Simulation summary

| formula | symmetry | system | method | remark | result |
|---|---|---|---|---|---|
| Al8AgY2 | P4/mmm, no. 123 | - | optB88-vdW | - | electronic density of states near the Fermi level (within about 0.4 eV) 0.351 states/eV per atom |
| Ni4CaSr7 | P1, no. 1 | - | DFT-PBEsol | - | electronic density of states near the Fermi level (within about 0.4 eV) 0.929 states/eV per atom; ΔE_mix vs. C2/m Ca2Ni and C2/m Sr2Ni 3.041 meV/atom |
| In3Au13 | P-6m2, no. 187 | Cd_In defect (site 1 of 2), 1 in 6 | hybrid DFT (HSE06) | - | electronic density of states near the Fermi level (within about 0.4 eV) 0.240 states/eV per atom |
| Ni2PtMnN | P4/mmm, no. 123 | Cd_Mn defect, 1 in 8 | DFT (r2SCAN) | - | electronic density of states near the Fermi level (within about 0.4 eV) 0.699 states/eV per atom; spin polarisation near the Fermi level -25.13 %; net magnetic moment of the simulation cell (spin only) 10.29 μ_B; largest local magnetic moment (spin contribution) 3.537 μ_B |
| Sn2Ir2Mg | P2/c, no. 13 | - | r2SCAN+SOC | - | electronic density of states near the Fermi level (within about 0.4 eV) 0.380 states/eV per atom |
| TiZr2Se3Te3 | Cm, no. 8 | - | SCAN+rVV10 | - | electronic density of states near the Fermi level (within about 0.4 eV) 0.281 states/eV per atom |
| NiCo3 | P63/mmc, no. 194 | W_Ni defect, 1 in 6 | DFT (r2SCAN) | - | electronic density of states near the Fermi level (within about 0.4 eV) 0.748 states/eV per atom; spin polarisation near the Fermi level -55.48 %; net magnetic moment of the simulation cell (spin only) 32.76 μ_B; largest local magnetic moment (spin contribution) 1.917 μ_B |
| HfMoN2 | P312 | - | r2SCAN-L | - | electronic density of states near the Fermi level (within about 0.4 eV) 0.337 states/eV per atom |
| Al3Co2Nb | P4/mmm, no. 123 | neutral V_Co defect, 24-atom cell | hybrid DFT (HSE06) | - | electronic density of states near the Fermi level (within about 0.4 eV) 0.331 states/eV per atom |
| In4ZnBa | P21/m, no. 11 | - | vdW-DF-cx | - | electronic density of states near the Fermi level (within about 0.4 eV) 0.391 states/eV per atom |
| Ni2HfSi2 | I4/mmm, no. 139 | Ca_Hf defect, 1 in 5 | hybrid DFT (HSE06) | - | electronic density of states near the Fermi level (within about 0.4 eV) 0.380 states/eV per atom |
| ZnRh2Y2 | Immm, no. 71 | - | hybrid DFT (HSE06) | - | electronic density of states near the Fermi level (within about 0.4 eV) 0.396 states/eV per atom; polycrystalline shear modulus in the Voigt-Reuss-Hill approximation 35.30 GPa; isotropic Young's modulus in the Voigt–Reuss–Hill (VRH) scheme 95.65 GPa; VRH Poisson's ratio 0.355 |
| Au2Nb | P6/mmm, no. 191 | - | HSE12s | - | electronic density of states near the Fermi level (within about 0.4 eV) 0.264 states/eV per atom |
| Ni6MgGe6 | P6/mmm, no. 191 | - | DFT (LDA) | - | electronic density of states near the Fermi level (within about 0.4 eV) 0.480 states/eV per atom |
| Ni2Co2Fe | Cm, no. 8 | - | DFT-PBEsol | - | electronic density of states near the Fermi level (within about 0.4 eV) 1.240 states/eV per atom; spin polarisation near the Fermi level -49.76 %; largest local magnetic moment (spin contribution) 2.302 μ_B |
| V2PtTe6 | - | As_Te defect (next to 1 Pt and 2 V) in a sheet, 1 in 18 | DFT (r2SCAN) | - | electronic density of states near the Fermi level (within about 0.4 eV) 0.454 states/eV per atom; spin polarisation near the Fermi level 31.01 %; largest local magnetic moment (spin contribution) 1.859 μ_B |
| ZrScSi | P4/nmm, no. 129 | - | vdW-DF-cx | - | electronic density of states near the Fermi level (within about 0.4 eV) 0.805 states/eV per atom |
| Ir3Ru | P-6m2, no. 187 | Pd_Ir defect (next to 12 Ir), 1 in 27 | hybrid DFT (HSE06) | - | electronic density of states near the Fermi level (within about 0.4 eV) 0.813 states/eV per atom |
| Cd5Rh2 | Pbam, no. 55 | - | DFT-PBEsol | - | electronic density of states near the Fermi level (within about 0.4 eV) 0.400 states/eV per atom |
| InNi2Te | Pbcm, no. 57 | neutral V_Te defect, 32-atom cell | DFT-PBEsol | - | electronic density of states near the Fermi level (within about 0.4 eV) 0.583 states/eV per atom |
| BiIn | P4/nmm, no. 129 | Lu_In defect, 25% Lu | hybrid DFT (HSE06) | doubtful: it relaxed to a cell whose proportions differ from the given one's by over 8% | electronic density of states near the Fermi level (within about 0.4 eV) 0.291 states/eV per atom |
| La16Sb4Se11S | Fmm2, no. 42 | - | DFT-PBEsol | - | electronic density of states near the Fermi level (within about 0.4 eV) 0.570 states/eV per atom |
| Al5CoTi | P4/mmm, no. 123 | neutral V_Ti defect, 28-atom cell | DFT-PBEsol | - | electronic density of states near the Fermi level (within about 0.4 eV) 0.393 states/eV per atom |
| Zn2NbTi9 | P4/mmm, no. 123 | neutral V_Ti defect (site 2 of 4), 24-atom cell | MVS | doubtful: the average over energy may be far from the value at the Fermi level itself, and can even change the other way | electronic density of states near the Fermi level (within about 0.4 eV) 1.250 states/eV per atom |